compound  symmetry  theory  remark  energy of mixing from GdBiO3 and GdBiS3 in the Cm structure [meV/atom]
GdBiSO2  Cm  DFT-PBEsol  doubtful: the cell and its end members may not have kept one structure  95.56